With r²SCAN on HSE06 geometries, we obtain for an interstitial H atom paired with Se at the As position (H_i–Se_As) in cubic AsGa (charge +1, spin 1/2, about C3v symmetry, nucleus: Se with 1 H at 1.76 Å and 3 Ga at 2.52 to 2.53 Å, part of the defect and with the most spin) (remark: this charge is never the stable one; the isotropic part lacks core polarization; in a test radical the isotropic part was over 25% off the all-electron value) an isotropic ⁷⁷Se hyperfine coupling constant of 338 MHz and an anisotropic ⁷⁷Se hyperfine coupling constant b (A∥ = a + 2b) of 195 MHz.